## C2 Mo5 (C2/c)
GGA-PBEsol results
total magnetic moment per atom: 0.00 μB/atom